{"formula": "TaTi3O8", "sg": "#21", "xc": "SevenNet-0 (machine-learned potential)", "bulk elastic modulus [GPa]": 157}
{"formula": "ordered Si0.5Ge0.5", "sg": "#24", "xc": "r2SCAN", "bulk elastic modulus [GPa]": 85}